[hybrid DFT (HSE06)] C on Si's site near the interface of SiO2 on the polar faces of 4H-SiC, 3.2 Å into the 4H-SiC from interface 1, the Si face, (0001), of 4H-SiC against SiO2 (remark: one site in one model; shallow levels aren't counted): stable charge across the gap of 4H-SiC = 0.00 e